Calculated properties

When monoclinic TlCeAlS4 [P21/m] is calculated with r²SCAN+rVV10, the electric field gradient V_zz at Tl is 5.80 ×10²¹ V/m², the EFG asymmetry (Tl) is 0.78, the electric field gradient V_zz at Al is -1.38 ×10²¹ V/m², the EFG asymmetry (Al) is 0.18, the magnitude of e²qQ/h at the Al site is 4.88 MHz and the highest nuclear quadrupole resonance frequency of aluminum is 1.45 MHz.